α-cristobalite SiO₂(101) with a single-silanol density of 4.9 nm⁻², gain peak (mostly the antisymmetric N-C stretch of CH2 bonded to C and N; the higher in wavenumber of 2 such) in the infrared difference spectrum (after less before, reacting groups only, field normal to the surface, 20 cm-1 line width) of the step O-H* + Hf(NEt2)4 → O-Hf(NEt2)3* + HNEt2, 1.6 nm² surface cell / r2SCAN+rVV10 (remark: such values missed their lab check in r2SCAN+rVV10; the product may have lower forms) / harmonic wavenumber: 1171 cm-1